First-principles data

With MACE-MPA-0 (machine-learned potential), we obtain for the neutral point defect V_Sr in SrPtZn (P4/nmm) (supercell size: 24 atoms, reference: pure elements) a formation energy E_f of 2.39 eV.

Calculations on the neutral point defect V_K (4-fold site) in K3LiIrO4 (C2/c) (supercell size: 36 atoms, reference: pure elements) with r²SCAN yield a formation energy E_f of 2.61 eV.

With r²SCAN, we obtain for the neutral point defect Cu_Ni (site 3 of 3) in Y2Ni4CuP3 (P-4m2) (supercell size: 40 atoms, reference: pure elements) a formation energy E_f of 0.72 eV.

With r2SCAN+SOC, we obtain for the neutral point defect V_Sc (site 2 of 2) in Sc4SnC2Se (P-6m2) (supercell size: 32 atoms, reference: pure elements) (remark: doubtful: it includes the strain energy of another functional's geometry) a formation energy E_f of 5.89 eV.

With r2SCAN+rVV10, we obtain for the neutral point defect Cu_Co in TaCo2Cu (P4/mmm) (supercell size: 32 atoms, reference: pure elements) (remark: doubtful: it includes the strain energy of another functional's geometry) a formation energy E_f of 1.08 eV.

With HSE, we obtain for the neutral point defect V_Ag (site 6 of 8) in Ag8CuIn3 (P3m1) (supercell size: 48 atoms, reference: pure elements) (remark: doubtful: it includes the strain energy of another functional's geometry) a formation energy E_f of 0.73 eV.

Calculations on the neutral point defect H_i in CdHg3ZnS5 (Cm) (supercell size: 30 atoms, reference: pure elements) with r2SCAN+D3(BJ)-ATM (remark: doubtful) yield a formation energy E_f of 1.22 eV.

With MS-PBEl, we obtain for the neutral point defect Zr_Ag in ScZrIrAg (F-43m) (supercell size: 32 atoms, reference: pure elements) (remark: doubtful: it includes the strain energy of another functional's geometry) a formation energy E_f of 0.85 eV.

Calculations on a neutral Co vacancy (site 2 of 3) in Co7Pd (P-6m2) (24-atom cell, Co-rich) with GGA-PBEsol yield a formation energy E_f of 1.83 eV.

Calculations on the neutral point defect V_O (next to 1 Ir and 1 W) in IrWO5 (Amm2) (supercell size: 28 atoms, reference: pure elements) with GGA-PBEsol yield a formation energy E_f of 3.59 eV.

With GGA-PBEsol, we obtain for the neutral point defect V_Ca in Ca2PdH4 (I4/mmm) (supercell size: 35 atoms, reference: pure elements) a formation energy E_f of 5.90 eV.

Calculations on the neutral point defect V_La in La2Ni9Si (Cmmm) (supercell size: 36 atoms, reference: pure elements) with HSE (remark: doubtful: it includes the strain energy of another functional's geometry) yield a formation energy E_f of 4.97 eV.